First-principles data

According to DFT (r2SCAN), wurtzite boron phosphide has a θD from elastic constants of 1105 K. When BP (F-43m) is measured, the Debye temperature is 985 K.
According to DFT (PBEsol), NbTaLi₂O₆ (R3, #146) has a mh* (harmonic average over directions) of 2.041 mₑ.
According to HSE06@PBE, sodium nitrite (Imm2, #44) (uniaxial [010] strain of +2%) has a calculated min. direct gap of 4.578 eV. When unstrained NaNO2 (Imm2) is measured, the optical gap is 3.14 eV (293 K).
At the EAM (force field) level, Ni₃FeZr₂ (R3̄m, #166) shows an elastic stiffness constant C44 of 61.17 GPa, a Poisson's ratio (Voigt–Reuss–Hill average) of 0.304, a polycrystalline longitudinal sound velocity of 5.530 km/s, a polycrystalline transverse sound velocity of 2.936 km/s and a θD from elastic constants of 410.2 K.
At the DFT (PBE) level, goethite (HFeO₂) (Pnma, #62) ((001)-plane biaxial strain: -0.75%) (remark: not the ground state; doubtful) shows an average DOS within approximately ±0.4 eV of the Fermi level of 0.768 states/eV per atom, a spin polarization near the Fermi level of -26.83 % and an E_strained − E_unstrained of 0.958 meV per atom.
At the revPBE level, AgOsS₃ (R3c, #161) shows an average DOS within approximately ±0.2 eV of the Fermi level of 0.689 states/eV per atom.
According to DFT (PBE), Al₂Sc₃N₅ (R3̄m, #166) ((0001)-plane biaxial strain: +2.4%) has a unit cell dimension a of 3.160 Å, a c-axis length of 37.16 Å, a mass density of 4.012 g/cc, a mean NN distance of 2.186 Å, a minimum first-shell distance around Al of 2.146 Å and a maximum distance from Al to its first-shell neighbors of 2.147 Å.
According to MACE-MPA-0 (machine-learned potential), Al₂NP (P3m1, #156) ((101̄0)-plane biaxial strain: -0.75%) has a volume per atom of 15.1 A^3/atom.